Crystal; System; Theory; Remark; Result
monoclinic (P21/c) Hf0.5Zr0.5O2 with Ti on 9.38% of the cation sites; stress-free, one quasi-random Zr15Hf14Ti3O64 cell; r2SCAN; -; "mean static relative permittivity at constant strain 20.5; lowest principal static κ at fixed strain 16.3; intermediate principal value of the clamped static dielectric tensor 21.4; highest principal component of the static clamped-strain permittivity 24.0"
t-phase HfO2 (space group P42/nmc) with 9.38 cation% Y and 9.38 cation% P; stress-free, one quasi-random Hf26Y3P3O64 cell; PBEsol; "the same calculation in r2SCAN+rVV10 missed its lab check; the tetragonal cell is distorted, and is tetragonal only on average; the cell is held, and may deform if free"; "mean static relative permittivity at constant strain 45.1; lowest principal static κ at fixed strain 27.4; intermediate principal value of the clamped static dielectric tensor 33.2; highest principal component of the static clamped-strain permittivity 74.8"
polar orthorhombic (Pca21) HfO2 with Lu on 6.25% of the cation sites and Ta on 6.25% of the cation sites; stress-free, one quasi-random Hf28Lu2Ta2O64 cell; LDA; -; "mean static relative permittivity at constant strain 21.5; static relative permittivity εr along the long axis a at constant strain 19.4; clamped static relative permittivity along b 23.9; εc at fixed strain (static, polar axis) 21.1"
monoclinic (P21/c) HfO2 with Y on 12.5% of the cation sites, Ce on 6.25% of the cation sites and compensating vacancies on 3.12% of the O sites; stress-free, one quasi-random Hf26Y4Ce2O62 cell; HSE06; -; "mean static relative permittivity at constant strain 17.6; lowest principal static κ at fixed strain 15.8; intermediate principal value of the clamped static dielectric tensor 17.6; highest principal component of the static clamped-strain permittivity 19.3"
monoclinic P21/c ZrO2 with 6.25% cation-site Ga doping and 1.56% of O sites vacant for charge compensation; clamped to the polar phase's (001) plane at -1% biaxial strain, in its own lowest orientation, one quasi-random Zr30Ga2O63 cell; r2SCAN; not checked against measurements; "mean static relative permittivity at constant strain 19.6; static κ normal to the film at fixed strain, long axis out-of-plane, 2-fold axis in-plane 16.9; mean optical dielectric constant 4.81; lowest principal static κ at fixed strain 16.4; intermediate principal value of the clamped static dielectric tensor 20.8; highest principal component of the static clamped-strain permittivity 21.7"
t-ZrO2:Yb (P42/nmc) with 12.5% Yb on the cation sublattice and 3.12% charge-compensating V_O on the O sublattice; stress-free, one quasi-random Zr28Yb4O62 cell; r2SCAN+rVV10; this method missed its lab check; "mean static relative permittivity at constant strain 33.2; lowest principal static κ at fixed strain 24.1; intermediate principal value of the clamped static dielectric tensor 37.2; highest principal component of the static clamped-strain permittivity 38.3"
t-phase HfO2 (space group P42/nmc) with 6.25 cation% Ti; clamped to the polar phase's (111) plane at 0% biaxial strain, in its own lowest orientation, one quasi-random Hf30Ti2O64 cell; PBEsol; "the same calculation in r2SCAN+rVV10 missed its lab check; the tetragonal cell is distorted, and is tetragonal only on average; functionals disagree widely"; "mean static relative permittivity at constant strain 61.9; static permittivity normal to the film at fixed strain, with its fourfold axis at about 55° to the film's normal 42.8; lowest principal static κ at fixed strain 19.0; intermediate principal value of the clamped static dielectric tensor 48.7; highest principal component of the static clamped-strain permittivity 118.0"
t-HfO2:Er (P42/nmc) with 6.25% Er on the cation sublattice and 1.56% charge-compensating V_O on the O sublattice; stress-free, one quasi-random Hf30Er2O63 cell; r2SCAN; "the same calculation in r2SCAN+rVV10 missed its lab check; the tetragonal cell is distorted, and is tetragonal only on average; linear only in small fields; functionals disagree widely"; "mean static relative permittivity at constant strain 39.7; lowest principal static κ at fixed strain 20.5; intermediate principal value of the clamped static dielectric tensor 39.9; highest principal component of the static clamped-strain permittivity 58.6"